Calculated properties

When thermal ALD of Ru on Ru(0001) from Ru(cymene)(tmm), then chd (doses: 10 Pa for 2 s then 100 Pa for 10 s, with 5 s purges, chd: 1,3-cyclohexadiene, cymene: p-cymene, tmm: trimethylenemethane) is calculated with a mean-field microkinetic model on optB88-vdW//rev-vdW-DF2 (worse than guessing on published processes) (remark: this model missed its lab check; the model has no sink for the precursor's carbon, so any that stays limits growth; no growth of Ru, with solid C favoured; that may be false, as this functional puts deposition too far uphill), the net per-cycle Ru growth at 100 °C is 0.00 atoms/nm², the net per-cycle Ru growth at 200 °C is 0.00 atoms/nm², the net per-cycle Ru growth at 300 °C is 0.0054 atoms/nm² and the net per-cycle Ru growth at 400 °C is 0.00 atoms/nm².

When thermal ALD of RuSi on Ru/Si-terminated CsCl-type RuSi(110) from Ru(tmm)(CO)3, then SiH4 (doses: 10 Pa for 2 s then 100 Pa for 10 s, with 5 s purges, tmm: trimethylenemethane) is calculated with a mean-field microkinetic model on rev-vdW-DF2 (worse than guessing on published processes) (remark: this model missed its lab check; the model has no sink for the precursor's carbon, so any that stays limits growth; no growth of RuSi, with solid SiC favoured; that may be false, as this functional puts deposition too far uphill), the net per-cycle Ru growth at 200 °C is 0.00 atoms/nm² and the net per-cycle Si growth at 200 °C is 0.00 atoms/nm².